Cu4SiGeSe6 (Cm) / r²SCAN / ΔH_mix relative to Cu2SiSe3 (Cmc21) and Cu2GeSe3 (Cmc21) -0.227 meV per atom